1. oxidation by aqueous H2O2 of the Si–Si bond in silicon modeled as a Si(SiH3)F2–SiH3 cluster, 4 extra explicit H2O, [etchant] = 1 M, multistep oxidation pathway: LC-ωPBE-D3(BJ)/SMD//B3LYP-D4 (remark: this method missed its lab check) free energy of the pre-reaction complex with respect to the isolated reactants at 25 °C 27.0 kJ/mol, Gibbs free energy of the first transition state (Si-O bond formation and H transfer) relative to the separated reactants at 25 °C 34.1 kJ/mol, ΔG(INT) vs. separated reactants (adduct, 25 °C) 35.1 kJ/mol, ΔG‡ of TS2 for Si–O formation with Si–Si cleavage, O–O cleavage and H transfer at 25 °C, measured from the separated reactants 73.7 kJ/mol, free energy of the product complex with respect to the isolated reactants at 25 °C -513.8 kJ/mol
2. amorphous In-Zn-O with In:Zn = 1:3, Zn atom (with a share of the trapped electrons; neighbours O at 2.03 and 2.10 Å; H at 1.58 Å; nearest metal Zn at 2.66 Å; 1.28 Å from the defect) at an O vacancy holding one H (charge -1; as H on metal; the missing O was bonded to 1 In and 3 Zn; nearest metals Zn at 1.3 Å, In at 2.0 Å, Zn at 2.1 Å, Zn at 2.3 Å and Zn at 3.1 Å): r²SCAN (remark: such values missed their lab check; a learned potential made the glass; it may ionize in a larger cell; metals trap two of the electrons, and in HSE06 such forms are almost never as stable as charge +1) QCC C_Q for Zn-67 -26.3 MHz, EFG asymmetry parameter η 0.76
3. elementary step *Si2H6 → 2 *SiH3 on Mo(110) in the presence of 1.7 preadsorbed (CH3)3CN species per nm², surface cell area 1.75 nm²: harmonic transition-state theory on RPBE//rev-vdW-DF2 (remark: an adsorbed state may be short-lived; the path may rise further; only an estimate, as no saddle converged; further bonds break past the saddle) base-10 logarithm of the per-site reverse rate constant in s⁻¹ at 300 °C and unit coverages -28.0
4. initial intermediate of aqueous acid hydrolysis with H3O⁺ of the Si-O bond in SiF3-OSi(OH)3, a cluster model for SiO2, 4 further explicit waters, etchant at 1 mol/L, associative path; at this point: adduct: B3LYP-D4/C-PCM Si–O(leaving group) distance 1.633 Å
5. single Sr atom on unsupported 1H-phase WS2 monolayer with one substitutional O at an upper-face S site: RPBE on r2SCAN+rVV10 geometries (remark: not checked against measurements; assumes that the spin changes freely) ΔE‡ for downward passage through the sheet, relative to the landing site on the upper face 8.45 eV, permeation barrier through the sheet from the lower side, relative to the adsorption site where the atom lands 7.84 eV
6. amorphous InGaZnO_x (In/Ga/Zn molar ratio 1/2/1), Ga atom (neighbours O at 1.84, 1.86, 1.97 and 2.06 Å; H at 1.66 Å; nearest metal In at 3.20 Å; 1.66 Å from the defect) at an O vacancy with one H 3.9 Å away (charge -1; as H on metal; the missing O was bonded to 1 In, 2 Ga and 1 Zn; the metals nearest to the vacant site are Ga at 1.8 Å, In at 2.0 Å, In at 2.2 Å, Zn at 2.5 Å and In at 3.2 Å): r²SCAN (remark: such values missed their lab check; a learned potential made the glass; the structure isn't a minimum in HSE06; metals trap two of the electrons, and in HSE06 such forms are almost never as stable as charge +1; the sign means little, as η is near 1) ⁷¹Ga C_Q 19.3 MHz, EFG asymmetry parameter η 0.89
7. TiAlN2 [I41/amd], In migration by the vacancy mechanism, an ordered alloy, on N's site, paired with a vacancy of N: PBEsol on r2SCAN geometries (remark: not checked against measurements) Eb(solute–vacancy), with Eb > 0 for attraction 1.31 eV
8. TiN(001)/a-Al2O3/TiN(001) MIM structure, O atom (bonded to 3 Al at 1.77 to 1.88 Å; 2.4 Å from the defect's centre; 3.7 Å into the amorphous Al2O3 from the electrode's outer plane) at an O vacancy (2.2 Å into the amorphous Al2O3 from the electrode's outer plane) in a stack: PBEsol ΔSCF on r2SCAN geometries (remark: atoms' shifts narrowly missed their lab check; one small model of the interface; the stack has a lower, rebuilt form) EB(O 1s, with defect) − EB(O 1s, same atom without defect) -0.07 eV, O 1s initial-state shift referenced to the same atom without the defect 0.26 eV, ΔEB^final(O 1s), screening term only, vs. the same atom without the defect -0.33 eV
9. clean silicon (001) 2×1 surface under an equibiaxial in-plane strain of +1.5%, reaction Sn (adatom) + Si (top layer) → Sn (top layer) + Si (adatom) (an adatom's exchange into the top layer), 2.44 nm² surface cell: RPBE//r2SCAN+rVV10 (remark: not checked against measurements; a higher saddle may lie on the way; its electronic state is in doubt) activation energy 1.14 eV, reverse activation energy 0.91 eV
10. HfO2(-111) (monoclinic, hydroxylated, 2.3 terminal OH nm⁻² + 2.3 bridging OH nm⁻²), surface Hf atom (bonded to 6 O, and to C of the adsorbate; 1.6 Å below the adsorbate-free surface's top heavy atom) beside the adsorbed product of the step Ni(CO)4 → Ni(CO)3* + CO, coverage 0.76 × 10¹⁴ cm⁻²: r2SCAN on r2SCAN+rVV10 geometries (remark: the product may have lower forms; less sure, as electrons probably drifted into a level that the hole pulls down) Bader charge on Hf in the core-hole state, including the charge of the hole 2.71 e
11. GaAs (gallium arsenide), Ga on the As site neighboring Ga on the As site, charge 0, spin 1, about Cs symmetry, nucleus: Ga with 4 As at 2.45 to 2.47 Å, 6.13 Å from the atom with the most spin: r2SCAN on HSE06 geometries (remark: the ground state is unsure; the isotropic part lacks core polarization; in a test radical the isotropic part was over 25% off the all-electron value) isotropic hyperfine parameter a(⁶⁹Ga) 27.2 MHz, anisotropic part (A∥ − a_iso)/2 of the ⁶⁹Ga hyperfine interaction 6.44 MHz
12. CH2C adsorbed on Al-terminated Al3Ti(110) precovered with 10.7 C per nm², surface cell area 1.4 nm²: RPBE//rev-vdW-DF2 (remark: the same calculation in rev-vdW-DF2 missed its lab check on clean surfaces; the surface itself rearranges; the layer rearranges into a lower form than its reference; the layer has a lower arrangement that the search missed; may include a further rebuilding of the surface) formation energy ΔEf with respect to gaseous CH4 and H2 2.34 eV
13. surface dissociation step C2H5* + * → CH3CH* + H* on Al/Ru-terminated RuAl(110): harmonic transition-state theory on r2SCAN+rVV10//rev-vdW-DF2 (remark: the same calculation in rev-vdW-DF2 missed its lab check on barriers; the slab's lower magnetic state isn't used) lg(k_fwd/s⁻¹) at 200 °C 11.8, lg(k_fwd/s⁻¹) at 300 °C 12.0, lg(k_fwd/s⁻¹) at 400 °C 12.2, base-10 logarithm of the per-site reverse rate constant in s⁻¹ at 300 °C and unit coverages 7.6
14. PtS2 monolayer on a polar single-layer α-In2Se3 substrate, 30°-twisted 2×2-on-√3×√3 heterostructure, misfit strain in the polar layer, its octahedral side in contact, its dipole directed away from PtS2: optB86b-vdW (remark: not checked against measurements; sensitive to the choice of valence shells) interlayer E_bind 17.30 meV Å⁻², distance from the top atomic plane of the lower layer to the bottom atomic plane of the upper layer 3.220 Å
15. gaseous V(OH)(OEt)3⁻, triplet, anion of: triethoxo(hydroxo)vanadium: ωB97X-D3(BJ) Hirshfeld charge of the vanadium atom 0.43 e, charge on the hydroxy group from Hirshfeld population analysis -0.31 e, Hirshfeld charge of each OEt ligand -0.38 e, spin population (Hirshfeld) of the vanadium atom 1.79, unpaired spin population on the hydroxyl ligand from Hirshfeld analysis 0.05, Hirshfeld spin population on each ethoxo ligand 0.05
16. amorphous In-Zn-O with In:Zn = 1:2, Zn atom (bonded to 5 O; 3.02 Å from the defect) at interstitial H (charge -1; as a hydroxyl; nearest metals Zn at 2.5 Å, Zn at 2.6 Å, Zn at 2.6 Å, In at 2.7 Å and In at 2.7 Å): r²SCAN (remark: not checked against measurements; a learned potential made the glass; it may ionize in a larger cell; metals trap two of the electrons, and in HSE06 such forms are almost never as stable as charge +1; includes a lasting rearrangement of the glass; without the cell's charged background, about 0.2 eV higher per unit of positive charge; with the core hole its sign may differ) initial-state Zn 1s core-level shift (CLS) from the mean Zn binding energy in the defect-free film -0.02 eV, change in the atom's initial-state Zn 1s binding energy on introducing the defect 0.06 eV